Calculated properties

Compound & Symmetry & Theory & Remark & r²SCAN Wiedemann-Franz electronic thermal conductivity κ$_{el}$ at 300 K [W m-1 K-1] & Bulk/shear modulus ratio & Longitudinal wave speed c$_L$ [km s⁻¹] & Speed of sound (transverse waves) [km s⁻¹] & Average elastic wave velocity v$_m$ [km s⁻¹] & T$_D$ [K] & Minimum lattice contribution to the thermal conductivity [W m-1 K-1] \\
\hline
Hf$_2$PSe$_2$ & R$\bar{3}$m & r²SCAN+rVV10 & metallic, and in good metals electrons carry most of the heat & 14 & 1.53 & 3.39 & 2.00 & 2.22 & 236 & 0.53 \\